Calculations on the reaction SiH3Cl(g) → SiH3* + Cl* (dissociative adsorption; SiH3 goes to the Ge atom and Cl to the Si atom) at neighbouring atoms of two dimers in one row (bare Si and bare Ge) on otherwise H-passivated Si(001)-2×1 surface (A = 2.36 nm² per surface cell) with transition-state theory on r2SCAN+rVV10 (remark: this method missed its lab check on barriers) yield a log10 of the surface reaction rate constant in s⁻¹, starting from the adsorbed state, at 800 °C of 11.4 and a log10 of the surface reaction rate constant in s⁻¹, starting from the adsorbed state, at 1000 °C of 11.6.
With transition-state theory on RPBE//r2SCAN+rVV10, we obtain for the reaction O-H* + O-BCl2* → (O)2BCl* + HCl (later ligand exchange; following O-H* + BCl3 → O-BCl2* + HCl; the grafted B is bonded to one O of the surface) on α-cristobalite SiO₂(101) with single silanols (one OH per surface Si) at 4.9 per nm² (A = 1.63 nm² per surface cell) (remark: r2SCAN+rVV10 missed its lab check on barriers) a log10 of the rate constant in s⁻¹ at 100 °C of -3.4, a log10 of the rate constant in s⁻¹ at 200 °C of -0.5, a log10 of the rate constant in s⁻¹ at 300 °C of 1.4 and a log10 of the rate constant in s⁻¹ at 400 °C of 2.8.
Calculations on the etch step *PtBr + *Br → PtBr2(g) (the Pt is an adatom, and takes Br from the terrace) on Pt(111) with 3.7×10¹⁴ Br/cm² on its terrace (surface area of 1.07 nm² per cell) with transition-state theory on RPBE//r2SCAN+rVV10 (remark: not checked against measurements; its electronic state is in doubt; other bonds change too; the products lie above the transition state; the saddle may be that of another motion) yield a log10 of the rate constant for crossing the barrier (in s⁻¹) at 25 °C of 9.9, a log10 of the rate constant for crossing the barrier (in s⁻¹) at 250 °C of 11.0 and a log10 of the rate constant for crossing the barrier (in s⁻¹) at 600 °C of 11.6.
With transition-state theory on rev-vdW-DF2//r2SCAN+rVV10, we obtain for the reaction GeCl2(g) + H* → GeHCl2* (insertion in a surface bond) at a surface Si atom on H-terminated Si(001)-(2×1) (in-plane supercell area of 2.36 nm²) (remark: not checked against measurements) a base-10 logarithm of the forward reaction rate constant (s⁻¹) from the adsorbed complex at 800 °C of 7.0 and a base-10 logarithm of the forward reaction rate constant (s⁻¹) from the adsorbed complex at 1000 °C of 7.8.
Calculations on the reaction P (adatom) + Si (top layer) → P (top layer) + Si (adatom) (an adatom's exchange into the top layer) on biaxially strained (−1.5%) clean Si(001)-(2×1) (A = 2.29 nm² per surface cell) with transition-state theory on HSE06-D3(BJ)//r2SCAN+rVV10 (remark: not checked against measurements; its electronic state is in doubt) yield a log10 of the rate constant in s⁻¹ at 400 °C of 5.3, a log10 of the rate constant in s⁻¹ at 600 °C of 7.1, a log10 of the rate constant in s⁻¹ at 800 °C of 8.2 and a log10 of the rate constant in s⁻¹ at 1000 °C of 9.0.
With transition-state theory on rev-vdW-DF2//r2SCAN+rVV10, we obtain for the ligand transfer F* + Si(CH3)4 → CH3* + SiF(CH3)3, which hands CH3 to a top Si atom (originally bonded to 3 N and 1 F) on F/NH-terminated β-Si₃N₄(0001) (6.0 F/nm², 6.0 NH/nm²) (surface area of 1.50 nm² per cell) (remark: r2SCAN+rVV10 missed its lab check on barriers; a lower path may exist) a log10 of the surface reaction rate constant in s⁻¹ at 150 °C, from the adsorbed state of -26.7, a log10 of the surface reaction rate constant in s⁻¹ at 250 °C, from the adsorbed state of -19.2 and a log10 of the surface reaction rate constant in s⁻¹ at 350 °C, from the adsorbed state of -14.1.
With transition-state theory on RPBE//r2SCAN+rVV10, we obtain for the etch step (*Ge)2(*GeH)GeF + HF(g) + NH3(g) → (*Ge)2GeF2 + *GeH2 + NH3(g) (HF breaking the Ge-Ge dimer bond, with NH3 as the proton's relay) on Ge(100)-(2×1):H with one H per dimer atom (simulation cell of 1.28 nm²) (remark: r2SCAN+rVV10 missed its lab check on barriers) a log10 k (k in s⁻¹, reaction from the adsorbed state, 25 °C) of -4.8, a log10 k (k in s⁻¹, reaction from the adsorbed state, 250 °C) of 2.5 and a log10 k (k in s⁻¹, reaction from the adsorbed state, 600 °C) of 6.3.
With transition-state theory on r2SCAN+rVV10, we obtain for the reaction SiH3* → SiH2* + H* (decomposition of an adsorbed fragment; the group's H moves to a surface Si atom that is two bonds from its site) at two neighbouring atoms of a step's edge (Si-SiH3 and bare Si) on H-precovered 4H-SiC(0001̄) surface with bilayer steps, bare only where the reaction needs open sites (A = 2.62 nm² per surface cell) (remark: this method missed its lab check on barriers) a log10 of the rate constant in s⁻¹ at 1100 °C of 11.2, a log10 of the rate constant in s⁻¹ at 1350 °C of 11.5 and a log10 of the rate constant in s⁻¹ at 1600 °C of 11.7.